DFT results

Formula	Symmetry	System	Theory	Remark	Result
a-SiO₂ surface at a coverage of 4.1 OH/nm²	-	band of the rock of CH3 bonded to N (the 2nd highest in wavenumber of 6 such; one mode per cell) at the reacting site after the step O-H* + SiMe2(NMe2)2 → O-SiMe(NMe2)2* + CH4, 1.5 nm² cell	r2SCAN+rVV10	one small patch, and a learned potential made the glass; the product may have lower forms	contribution of the assigned motion to the band 61 %
NH₃ on hydroxylated α-Al₂O₃(1-102) (4.1 terminal OH, 4.1 bridging OH per nm²)	-	coverage 0.82 per nm², intact	r2SCAN+rVV10	-	surface distortion energy 0.52 eV; adsorbate distortion energy 0.03 eV; E_int between the deformed adsorbate and surface -2.54 eV; nonlocal vdW term of the adsorption energy -0.17 eV; adsorption-induced change in zero-point energy 0.16 eV; highest adsorbate harmonic frequency 3533 1/cm
N(CH₃)₃(ads) → CH₃N(CH₂)CH₃(ads) + H(ads) on the Ni(111) surface	-	-	optB88-vdW//rev-vdW-DF2	not checked against measurements	energy of reaction with all species adsorbed separately 0.09 eV
I atom adsorbed on the clean Cu(111) surface	-	coverage 1.14 per nm²	RPBE	-	shortest bond from adsorbate I to surface Cu 2.73 angstrom
Si	-	defect pair of a substitutional Pt atom and interstitial C, charge +1, spin 1/2, about Cs symmetry, nucleus: Si with 1 C at 1.81 Å and 3 Si at 2.34 to 2.39 Å, 1.81 Å from the atom with the most spin	r2SCAN on HSE06 geometries	-	Voronoi spin population of the atom 0.006 electrons
gaseous GeH2F	-	name: fluorogermyl radical	binary-encounter-Bethe (BEB) theory on Hartree-Fock orbitals with an ωB97M-V threshold	not checked against measurements	σ_ion (total, electron impact, 10 eV) 0.0812 Å²; σ_ion (total, electron impact, 12 eV) 0.304 Å²; σ_ion (total, electron impact, 15 eV) 0.737 Å²; σ_ion (total, electron impact, 20 eV) 1.69 Å²; σ_ion (total, electron impact, 30 eV) 3.27 Å²; σ_ion (total, electron impact, 50 eV) 4.51 Å²
C solute at an interstitial site of the Σ27 (1 -4 1)/(-11 -4 5) asymmetric boundary in fcc Rh, 35.4°	-	site ranked 92 of 129 from the most stable by a learned potential, 1.09 solute atoms per nm²	GGA-PBEsol	not checked against measurements	solute energy relative to that at its most favourable site in bulk Rh (negative values indicate a segregation tendency) 0.27 eV
amorphous InGaZnO_x (In/Ga/Zn molar ratio 1/4/1)	-	O atom (bonded to 3 Ga; 2.33 Å from the defect) at interstitial H (charge +1; as a hydroxyl; nearest metals Ga at 2.5 Å, In at 2.7 Å, Ga at 2.8 Å, In at 3.1 Å and Ga at 3.2 Å)	HSE06 on r2SCAN geometries	such values missed their lab check; a learned potential made the glass	oxygen-17 quadrupolar coupling C_Q 4.98 MHz
Ti in place of one Ni atom 0.7 Å below the Si-terminated NiSi2(111) surface	-	-	BEEF-vdW on rescaled rev-vdW-DF2 geometries	the same calculation in rev-vdW-DF2 missed its lab check on pure metals; reference state: a whole plane shifted sideways, so it may depend on the slab's size	segregation energy ΔE_seg referenced to a like site 3.8 Å beneath the surface (negative values favour this site) -0.67 eV
Ni in place of one Al atom 5.3 Å below the Al-terminated Al3Ta(110) surface	-	-	rev-vdW-DF2	-	Ni z-coordinate relative to the top atoms of the clean slab (positive towards vacuum) -5.39 angstrom; off-site displacement of Ni 0.05 angstrom; nearest Ni–Al separation 2.58 angstrom; nearest Ni–Ta separation 2.88 angstrom; Bader net atomic charge Q(Ni) -1.09 e; maximum displacement of the host atoms 0.17 angstrom
clean Ge(001)-(2×1)	-	reaction Si (adatom) + Ge (top layer) → Si (top layer) + Ge (adatom) (an adatom's exchange into the top layer), 2.56 nm² cell	transition-state theory on RPBE//r2SCAN+rVV10	not checked against measurements	log10(k/s⁻¹) at 300 °C 7.0; log10(k/s⁻¹) at 400 °C 7.9; log10(k/s⁻¹) at 500 °C 8.6
T-phase (P42/nmc) ZrO₂ (112) film with 8 layers of metal ions and vacuum on both sides	-	indexed on a 3.6 × 3.6 × 5.2 Å cell, with 1 H2O taken up on each face per 37 Å² cell	r2SCAN on r2SCAN+rVV10 geometries	not checked against measurements	relative energy of the parent bulk polymorph, referenced to bulk monoclinic P21/c 79.8 meV per cation
Sn at the Cu/α-Al₂O₃ coincidence phase boundary, (111) plane of Cu against the Al-terminated (0001) plane of α-Al₂O₃	-	substituting on the most compressed Cu site, one solute atom per 0.72 nm², matched at 13:4 surface cells, rotated by 13.9°, Al2O3 strained by -4.2% and -4.2%	r²SCAN	not checked against measurements; an idealized interface, with no sites tried inside the Al2O3; the cell's two interfaces act on each other across the thin layer	energy change on moving the solute from a substitutional site in bulk Cu to the segregation site 0.01 eV
the gas-phase dissociative ionization e⁻ + SiH2Me2 → SiHMe2⁺ + H + 2 e⁻	-	-	r2SCAN-D4//ωB97X-D3(BJ)	not checked against measurements	thermochemical onset at 0 K 10.61 eV
hydroxylated m-HfO₂(-111) with 2.3 terminal OH, 2.3 bridging OH and 2.3 H₂O per nm²	-	O atom (in CHO2; bonded to C; accepting 3 H bonds from O) of reacted HCOOH (split into CHO2 (on Hf) and H (on O)), coverage 0.76 per nm²	HSE06 ΔSCF on r2SCAN+rVV10 geometries	its lab check passed, but had no case like this; other products may be lower	O 1s BE (vs. E_vac of the adsorbate-free surface, one-point calibration to experiment) 536.86 eV; O 1s binding energy shift relative to the substrate peak 2.13 eV
gaseous ZrF3(OH2)	-	name: aquatrifluorozirconium	ωB97M-V//ωB97X-D3(BJ)	not checked against measurements	adiabatic ionisation potential (AIP) 6.24 eV
low-density amorphous InGaZnO₄ (5.24 g/cm³)	-	Ga atom (bonded to 4 O at 1.83 to 1.89 Å), defect-free, quenched sample 2	r2SCAN with semicore states	such values missed their lab check; a learned potential made the glass	C_Q(⁷¹Ga) 12.9 MHz
Al(CH3CH(CH2)CH3)(N(CH3)2) adsorbed on Al/Sc-terminated Al3Sc(111)	-	-	r2SCAN+rVV10//rev-vdW-DF2	the same calculation in rev-vdW-DF2 missed its lab check	E_f (vs. Al(s), CH₄(g), NH₃(g), H₂(g)) 3.06 eV
Be/Sn co-substituted wurtzite AlN with cation-site fractions of 4.17% Be and 4.17% Sn	-	stress-free, one quasi-random Al44Be2Sn2N48 cell	DFT-LDA	the same calculation in r2SCAN+rVV10 missed its lab check	kt2 (electromechanical coupling) 7.7 %
4H-SiC	-	defect pair of a C self-interstitial and interstitial N, 4H polytype, charge 0, spin 1/2, about C1 symmetry, nucleus: C with 1 C at 1.43 Å and 3 Si at 1.85 to 1.90 Å, 1.43 Å from the atom with the most spin	HSE	this charge is never the stable one	principal ¹³C hyperfine coupling constant of smallest magnitude 1.90 MHz; middle principal component of the carbon-13 HFC tensor (ordered by magnitude) -16.9 MHz; largest-magnitude principal value of the ¹³C hyperfine tensor -19.1 MHz; part of the ¹³C hyperfine constant a_iso due to core-electron spin polarization -4.83 MHz
the gas-phase dissociative electron attachment e⁻ + SiCl2(SMe) → SiCl2⁻ + SMe	-	-	CCSD(T)//ωB97X-D3(BJ)	not checked against measurements	thermochemical onset at 0 K 0.72 eV
rock salt AlN with Li on 4.17% of the cation sites and V on 4.17% of the cation sites	-	stress-free, one quasi-random Al44Li2V2N48 cell	r²SCAN	not checked against measurements	lattice parameter a 4.050 angstrom
MgF₂(110) slab	-	ligand transfer F* + SiHCl(CH3)2 → Cl* + SiHF(CH3)2, which hands Cl to a top Mg atom (originally bonded to 5 F), 1.58 nm² cell	r2SCAN+rVV10	the ligand ends on another atom	ΔZPE of reaction (separated reactants → separated products) 0.01 eV
the Al-terminated θ-CuAl2(110) / 7 atomic planes of N-terminated rock-salt TiN(111) / Al-terminated θ-CuAl2(110) junction	-	listed from the bottom up, matched at 7:19:7 surface cells, strained by up to 1.8%, each crystal's close-packed rows turned from the last one's by 10° then 10°	r²SCAN	this method missed its lab check; an idealized interface; a layer is distorted or partly rebuilt; a lower structure may exist	work of adhesion between the TiN and the upper CuAl₂ 2.69 J/m^2
the gas-phase reaction IrHF5 → IrF4 + HF	-	-	ωB97M(2)//PBE0-D3(BJ)	not checked against measurements	reaction enthalpy at 298 K -194.2 kJ mol⁻¹
the sublimation Ta4F20(s) → Ta4F20(g)	-	molecular crystal, space group C2/m, 1 formula unit per primitive cell	rev-vdW-DF2	this method missed its lab check on differences between like compounds; this functional's sublimation energies depend on the pseudopotentials	sublimation energy excluding zero-point and thermal contributions 121.4 kJ mol⁻¹; molar enthalpy of sublimation at T = 298 K 116.5 kJ mol⁻¹; cohesive energy of the crystal relative to unrelaxed molecules 127.2 kJ mol⁻¹; ΔE_relax (isolated molecule, crystal geometry → optimized geometry) -5.8 kJ mol⁻¹
model 2 of the a-SiO₂/a-InGaZnO₄ interface with a nearby oxygen vacancy	-	2.1 Å into the amorphous InGaZnO4 from interface 2, at a site bonded to 1 Ga + 2 In + 1 Zn, Fermi level at the VBM of amorphous InGaZnO4, against O2 molecules	HISS	one site in one model; not checked against measurements	E^f (q = 0) 4.98 eV
gaseous HNO	-	name: nitroxyl	binary-encounter-Bethe (BEB) theory on Hartree-Fock orbitals with an ωB97M-V threshold	not checked against measurements	maximum total electron ionization cross section σ_max 3.37 Å²; electron energy E_max at peak ionization cross section 96 eV
interstitial H near the orthorhombic Hf₀.₅Zr₀.₅O₂(100)/amorphous SiO₂ interface	-	4.1 Å into the orthorhombic Hf0.5Zr0.5O2 from interface 1, bonded to 1 O at charge +1, bonded to 1 Hf + 1 Zr at charge -1	HISS	one site in one model; a metastable level in HSE06; the H stays a proton, with its electrons on the stack's own atoms; the same calculation in HSE06 missed its lab check	CTL (+1/0) relative to the o-Hf₀.₅Zr₀.₅O₂ VBM 5.93 eV; CTL (0/-1) relative to the o-Hf₀.₅Zr₀.₅O₂ VBM 3.20 eV
surface dissociation step AlClI₃* + * → AlClI₂* + I* on Al/Co-terminated CoAl(110)	-	-	r2SCAN+rVV10//rev-vdW-DF2	this method puts whole depositions too far uphill; an adsorbate has partly split; the slab's lower magnetic state isn't used	energy of reaction with all species adsorbed separately -1.89 eV
BN	F-43m	vacancy of B next to interstitial H, charge 0, C3v symmetry, local vibrational mode: the only one, mainly a stretch of N-H	r²SCAN	-	ν_anh(0→1) of the uncoupled mode 3091 1/cm; anharmonic wavenumber of the first overtone 5956 1/cm; anharmonic fundamental frequency with H replaced by D 2300 1/cm; anharmonic isotopic frequency ratio ν_H/νD 1.344; (ν_anh − ν_harm)/ν_harm -6.2 %
conversion of the ring species cyclo[CH₂CH₂CH₂CH₂CH₂CH₂]* to cyclo[CH₂CH₂CH₂CH₂CH₂CH]* with release of H* onto W(110)	-	-	harmonic transition-state theory on rev-vdW-DF2	this method missed its lab check on barriers	base-10 logarithm of the forward reaction rate constant in s⁻¹ at 200 °C 6.8; base-10 logarithm of the forward reaction rate constant in s⁻¹ at 300 °C 7.8; base-10 logarithm of the forward reaction rate constant in s⁻¹ at 400 °C 8.5; log10 kb (s⁻¹ per site, unit coverages) at 300 °C 4.3; log10 of the reaction probability per incident gas molecule at 300 °C -1.9